{"formula": "SiHBr3 adsorbed on the Mo (110) facet", "xc": "detailed balance with unit sticking on rev-vdW-DF2", "remark": "this method missed its lab check on binding energies; some starts fell apart, so it may be short-lived", "log10(k_des/s⁻¹) at 200 °C": 6.1, "log10(k_des/s⁻¹) at 300 °C": 7.8, "log10(k_des/s⁻¹) at 400 °C": 9.0}
{"formula": "CH2NH adsorbed on Si-terminated TiSi(210) (axes b < c < a)", "xc": "detailed balance with unit sticking on optB88-vdW//rev-vdW-DF2", "remark": "the same calculation in rev-vdW-DF2 missed its lab check on binding energies", "log10(k_des/s⁻¹) at 200 °C": 1.4, "log10(k_des/s⁻¹) at 300 °C": 4.3, "log10(k_des/s⁻¹) at 400 °C": 6.3}
{"formula": "C2H2(ads) on Al3Ti(110) with Al termination", "xc": "detailed balance with unit sticking on rev-vdW-DF2", "remark": "this method missed its lab check on binding energies", "log10(k_des/s⁻¹) at 200 °C": -6.8, "log10(k_des/s⁻¹) at 300 °C": -2.7, "log10(k_des/s⁻¹) at 400 °C": 0.2}
{"formula": "WF5* on Si-terminated t-WSi2(112)", "xc": "detailed balance with unit sticking on r²SCAN+rVV10//rev-vdW-DF2", "remark": "the same calculation in rev-vdW-DF2 missed its lab check on binding energies; some starts fell apart, so it may be short-lived", "log10(k_des/s⁻¹) at 200 °C": -9.2, "log10(k_des/s⁻¹) at 300 °C": -4.4, "log10(k_des/s⁻¹) at 400 °C": -1.0}
{"formula": "CO adsorbed on the Ru (10-11) facet", "xc": "detailed balance with unit sticking on rev-vdW-DF2", "remark": "this method missed its lab check on binding energies", "log10(k_des/s⁻¹) at 200 °C": -6.9, "log10(k_des/s⁻¹) at 300 °C": -2.9, "log10(k_des/s⁻¹) at 400 °C": -0.2}
{"formula": "CH3NCH2 adsorbed on Si-terminated IrSi(011) (axes b < a < c)", "xc": "detailed balance with unit sticking on optB88-vdW//rev-vdW-DF2", "remark": "the same calculation in rev-vdW-DF2 missed its lab check on binding energies", "log10(k_des/s⁻¹) at 200 °C": 0.7, "log10(k_des/s⁻¹) at 300 °C": 3.6, "log10(k_des/s⁻¹) at 400 °C": 5.6}
{"formula": "SiH2I2/NiSi(111) with mixed Ni/Si termination", "xc": "detailed balance with unit sticking on optB88-vdW//rev-vdW-DF2", "remark": "the same calculation in rev-vdW-DF2 missed its lab check on binding energies; some starts fell apart, so it may be short-lived", "log10(k_des/s⁻¹) at 200 °C": 9.3, "log10(k_des/s⁻¹) at 300 °C": 10.5, "log10(k_des/s⁻¹) at 400 °C": 11.3}
{"formula": "CH4* on mixed Ru/Si-terminated RuSi(110) (CsCl structure)", "xc": "detailed balance with unit sticking on rev-vdW-DF2", "remark": "this method missed its lab check on binding energies", "log10(k_des/s⁻¹) at 200 °C": 11.4, "log10(k_des/s⁻¹) at 300 °C": 11.5, "log10(k_des/s⁻¹) at 400 °C": 11.5}
{"formula": "SiCl3I adsorbed on Si/Ti-terminated C54-TiSi2(131) (axes a < b < c)", "xc": "detailed balance with unit sticking on rev-vdW-DF2", "remark": "this method missed its lab check on binding energies; an adsorbate has partly split; some starts fell apart, so it may be short-lived", "log10(k_des/s⁻¹) at 200 °C": -7.6, "log10(k_des/s⁻¹) at 300 °C": -3.5, "log10(k_des/s⁻¹) at 400 °C": -0.7}
{"formula": "CH3CN adsorbed on the Ir (111) facet", "xc": "detailed balance with unit sticking on rev-vdW-DF2", "remark": "this method missed its lab check on binding energies", "log10(k_des/s⁻¹) at 200 °C": 3.3, "log10(k_des/s⁻¹) at 300 °C": 5.7, "log10(k_des/s⁻¹) at 400 °C": 7.3}
{"formula": "SiF2(ads) on Mo5Si3(110) with Si termination", "xc": "detailed balance with unit sticking on rev-vdW-DF2", "remark": "this method missed its lab check on binding energies", "log10(k_des/s⁻¹) at 200 °C": -6.0, "log10(k_des/s⁻¹) at 300 °C": -2.1, "log10(k_des/s⁻¹) at 400 °C": 0.7}
{"formula": "CH2NH(ads) on RuAl(100) with Al termination", "xc": "detailed balance with unit sticking on RPBE//rev-vdW-DF2", "remark": "the same calculation in rev-vdW-DF2 missed its lab check on binding energies", "log10(k_des/s⁻¹) at 200 °C": 5.6, "log10(k_des/s⁻¹) at 300 °C": 7.7, "log10(k_des/s⁻¹) at 400 °C": 9.1}
{"formula": "TaF3(ads) on TaSi2(10-12) with Si termination", "xc": "detailed balance with unit sticking on optB88-vdW//rev-vdW-DF2", "remark": "the same calculation in rev-vdW-DF2 missed its lab check on binding energies; some starts fell apart, so it may be short-lived", "log10(k_des/s⁻¹) at 200 °C": -14.3, "log10(k_des/s⁻¹) at 300 °C": -8.8, "log10(k_des/s⁻¹) at 400 °C": -5.0}
{"formula": "HI adsorbed on Rh(111)", "xc": "detailed balance with unit sticking on rev-vdW-DF2", "remark": "this method missed its lab check on binding energies; some starts fell apart, so it may be short-lived", "log10(k_des/s⁻¹) at 200 °C": 6.8, "log10(k_des/s⁻¹) at 300 °C": 8.0, "log10(k_des/s⁻¹) at 400 °C": 8.9}
{"formula": "CH4* on Si-terminated t-MoSi2(112)", "xc": "detailed balance with unit sticking on rev-vdW-DF2", "remark": "this method missed its lab check on binding energies", "log10(k_des/s⁻¹) at 200 °C": 11.3, "log10(k_des/s⁻¹) at 300 °C": 11.3, "log10(k_des/s⁻¹) at 400 °C": 11.3}
{"formula": "SiI3N(CH3)2 adsorbed on Si-terminated ZrSi2(021) (axes c < a < b)", "xc": "detailed balance with unit sticking on optB88-vdW//rev-vdW-DF2", "remark": "the same calculation in rev-vdW-DF2 missed its lab check on binding energies; some starts fell apart, so it may be short-lived", "log10(k_des/s⁻¹) at 200 °C": 6.8, "log10(k_des/s⁻¹) at 300 °C": 8.7, "log10(k_des/s⁻¹) at 400 °C": 10.1}
{"formula": "Co(CO)4 adsorbed on Si-terminated CoSi2(111)", "xc": "detailed balance with unit sticking on rev-vdW-DF2", "remark": "this method missed its lab check on binding energies", "log10(k_des/s⁻¹) at 200 °C": -0.1, "log10(k_des/s⁻¹) at 300 °C": 3.3, "log10(k_des/s⁻¹) at 400 °C": 5.6}
{"formula": "CH3NH2/RhAl(110) with mixed Al/Rh termination", "xc": "detailed balance with unit sticking on optB88-vdW//rev-vdW-DF2", "remark": "the same calculation in rev-vdW-DF2 missed its lab check on binding energies", "log10(k_des/s⁻¹) at 200 °C": 5.6, "log10(k_des/s⁻¹) at 300 °C": 7.4, "log10(k_des/s⁻¹) at 400 °C": 8.7}
{"formula": "NO adsorbed on the Pt (111) facet", "xc": "detailed balance with unit sticking on RPBE//rev-vdW-DF2", "remark": "the same calculation in rev-vdW-DF2 missed its lab check on binding energies", "log10(k_des/s⁻¹) at 200 °C": 2.9, "log10(k_des/s⁻¹) at 300 °C": 5.3, "log10(k_des/s⁻¹) at 400 °C": 6.9}
{"formula": "MoOBr2(ads) on Mo3Si(110) with Si termination", "xc": "detailed balance with unit sticking on r²SCAN+rVV10//rev-vdW-DF2", "remark": "the same calculation in rev-vdW-DF2 missed its lab check on binding energies", "log10(k_des/s⁻¹) at 200 °C": -24.1, "log10(k_des/s⁻¹) at 300 °C": -16.6, "log10(k_des/s⁻¹) at 400 °C": -11.4}
{"formula": "MoOCl4 on Mo/N-terminated β-Mo2N(001)", "xc": "detailed balance with unit sticking on optB88-vdW//rev-vdW-DF2", "remark": "the same calculation in rev-vdW-DF2 missed its lab check on binding energies; some starts fell apart, so it may be short-lived", "log10(k_des/s⁻¹) at 200 °C": -47.9, "log10(k_des/s⁻¹) at 300 °C": -36.3, "log10(k_des/s⁻¹) at 400 °C": -28.2}
{"formula": "Al(CH3)F2 adsorbed on Al/Co-terminated CoAl(110)", "xc": "detailed balance with unit sticking on rev-vdW-DF2", "remark": "this method missed its lab check on binding energies; some starts fell apart, so it may be short-lived", "log10(k_des/s⁻¹) at 200 °C": 0.4, "log10(k_des/s⁻¹) at 300 °C": 3.4, "log10(k_des/s⁻¹) at 400 °C": 5.4}
{"formula": "Al(N(CH3)2)2(CH3) adsorbed on Al-terminated γ-TiAl(110)", "xc": "detailed balance with unit sticking on RPBE//rev-vdW-DF2", "remark": "the same calculation in rev-vdW-DF2 missed its lab check on binding energies", "log10(k_des/s⁻¹) at 200 °C": 8.6, "log10(k_des/s⁻¹) at 300 °C": 10.7, "log10(k_des/s⁻¹) at 400 °C": 12.1}
{"formula": "HCl/IrAl(110) with mixed Al/Ir termination", "xc": "detailed balance with unit sticking on rev-vdW-DF2", "remark": "this method missed its lab check on binding energies", "log10(k_des/s⁻¹) at 200 °C": 11.4, "log10(k_des/s⁻¹) at 300 °C": 11.8, "log10(k_des/s⁻¹) at 400 °C": 12.1}